Simulation summary

1. La$_{5}$Sn$_{3}$(10$\bar{1}$0) (space group P6$_{3}$/mcm, hexagonal), top layer Sn, then La: DFT-r2SCAN work function Φ 3.81 eV
2. beta-TaON (space group P21/c), interstitial H: DD-RSH-CAM (+1/−1) transition level above the valence band 3.05 eV, (+1/−1) transition level below the conduction band 0.34 eV
3. Mg2B24C (space group P-4n2), B vacancy, site 8i at 0.08 0.33 0.6: r²SCAN with HSE06 band edges no. of unpaired e⁻ (charge +1) 0.00, no. of unpaired e⁻ (charge 0) 1, no. of unpaired e⁻ (charge -1) 0.00, no. of unpaired e⁻ (charge -2) 1, no. of unpaired e⁻ (charge -3) 0.00
4. monoclinic HfO2 (space group P21/c), In on Hf's site next to interstitial F: DFT-HSE06 (remark: In_Hf–F_i can rearrange into a lower defect; F_i can rearrange into a lower defect) binding energy ($\mathrm{In_{Hf}}$[−1] + $\mathrm{F_{i}}$[−1] -> ($\mathrm{In_{Hf}}$-$\mathrm{F_{i}}$)[−2], positive = bound) -0.06 eV